Calculated properties

Formula, Symmetry, Case, Method, Remark, Result
SnSiAs2, I-42d, -, PET-MAD-S 1.6 (machine-learned potential), -, lowest optical phonon at the zone centre (negative if imaginary) 22.53 cm⁻¹
PdMg2, "Fm-3m, No. 225", -, DFT-LDA, -, lowest optical phonon at the zone centre (negative if imaginary) 194.9 cm⁻¹
FeTi2, "I4/mmm, No. 139", -, PET-OMat-S (machine-learned potential), -, lowest optical phonon at the zone centre (negative if imaginary) 200.3 cm⁻¹
C2N4O4S3, "C2/c, No. 15", pressure: 1.5 GPa, r²SCAN+D3(BJ), -, lowest optical phonon at the zone centre (negative if imaginary) 53.13 cm⁻¹
monoclinic ferrocene (C10H10Fe), -, pressure: 2 GPa, rVV10, -, lowest optical phonon at the zone centre (negative if imaginary) 60.40 cm⁻¹
Co4EuP3, "P4/mmm, No. 123", -, SevenNet-0 (machine-learned potential), -, lowest optical phonon at the zone centre (negative if imaginary) 50.00 cm⁻¹
Ni4Mn, "I4/m, No. 87", -, MACE-MPA-0 (machine-learned potential), -, lowest optical phonon at the zone centre (negative if imaginary) 157.8 cm⁻¹
InScYN3, "Imm2, No. 44", -, PET-OMAD-S+D3(BJ) (machine-learned potential), -, lowest optical phonon at the zone centre (negative if imaginary) 129.2 cm⁻¹
Au4Cu5Ta, "C2/m, No. 12", -, EAM (force field), -, lowest optical phonon at the zone centre (negative if imaginary) 50.53 cm⁻¹
Pd6ZrHf, "P4/mmm, No. 123", -, PET-OMat-S (machine-learned potential), -, lowest optical phonon at the zone centre (negative if imaginary) 57.12 cm⁻¹
Mg2GeTe4, I-42m, -, DFT (PBEsol), -, lowest optical phonon at the zone centre (negative if imaginary) 42.85 cm⁻¹
MoLiRbO4, "P63, No. 173", -, DFT (PBEsol), -, lowest optical phonon at the zone centre (negative if imaginary) 28.85 cm⁻¹; mean electronic relative permittivity 2.691; long-wavelength refractive index (mean over directions) 1.641; birefringence (extraordinary less ordinary index) 0.003
Sc2N3, P-3m1, -, PET-OMat-S (machine-learned potential), -, lowest optical phonon at the zone centre (negative if imaginary) 71.41 cm⁻¹
Ni3FeCa2P4, "P-4m2, No. 115", -, PET-OMat-S (machine-learned potential), not the ground state, lowest optical phonon at the zone centre (negative if imaginary) 109.4 cm⁻¹
GaRh6Hf, "P4/mmm, No. 123", -, PET-OMat-S (machine-learned potential), -, lowest optical phonon at the zone centre (negative if imaginary) 100.9 cm⁻¹
Ti2Ba2O5, "Pmmm, No. 47", -, MACE-MPA-0 (machine-learned potential), -, lowest optical phonon at the zone centre (negative if imaginary) -126.6 cm⁻¹
K5CuAs2, R-3m, -, PET-OMat-S (machine-learned potential), -, lowest optical phonon at the zone centre (negative if imaginary) 43.16 cm⁻¹
PbCdKCs, "Ama2, No. 40", -, DFT (PBEsol), -, lowest optical phonon at the zone centre (negative if imaginary) 33.37 cm⁻¹
Sn2Ni4MgSr, "R-3m, No. 166", -, SevenNet-l3i5 (machine-learned potential), -, lowest optical phonon at the zone centre (negative if imaginary) 55.28 cm⁻¹
SrPdSi2, Cmcm, -, SevenNet-0 (machine-learned potential), -, lowest optical phonon at the zone centre (negative if imaginary) 53.97 cm⁻¹
SnAl2CaO6, "P-3m1, No. 164", -, rev-vdW-DF2, -, lowest optical phonon at the zone centre (negative if imaginary) 110.5 cm⁻¹
Cd8IrCu3, "Pm-3m, No. 221", -, HISS, -, lowest optical phonon at the zone centre (negative if imaginary) 68.32 cm⁻¹
La3CuZrS7, P63, -, r2SCAN meta-GGA, -, lowest optical phonon at the zone centre (negative if imaginary) 26.68 cm⁻¹; mean electronic relative permittivity 6.702; long-wavelength refractive index (mean over directions) 2.589; birefringence (extraordinary less ordinary index) -0.129
B2NSb, -, "sheet, +0.75% biaxial strain in its plane", DFT (PBEsol), -, lowest optical phonon at the zone centre (negative if imaginary) 123.3 cm⁻¹